Crystal	System	Functional	Remark	ΔIP vs. bare film (bulk VBM reference, mean of both surfaces) [eV]
vacuum-separated ZrO2 (100) slab containing 6 cation planes and constructed from the nonpolar orthorhombic structure (space group Pbcn)	planes indexed using lattice constants 5.0, 5.6, 5.2 Å, after adsorption of 2 H2O on each face of the 29 Å² cell	HSE06 on r²SCAN+rVV10 geometries	not checked against measurements; the Pbcn crystal isn't quite a minimum; the bare film is only metastable; sensitive to the arrangement of H	-1.70
substrate-free HfO2 film with a thickness of 6 cation layers, cut parallel to the (010) plane of the polar Pca21 crystal	polar axis along c, 1 HF adsorbed on each surface per 26 Å² cell	r²SCAN+rVV10	not checked against measurements; the bare film is only metastable; sensitive to the arrangement of H	0.44
a free-standing (010) film of 6 cation layers cut from polar orthorhombic (Pca21) Hf0.5Zr0.5O2	polar axis c, Hf and Zr in alternate planes, with 2 NH3 taken up on each face per 27 Å² cell	HSE06 on r²SCAN+rVV10 geometries	not checked against measurements; the bare film is only metastable; sensitive to the arrangement of H	-3.28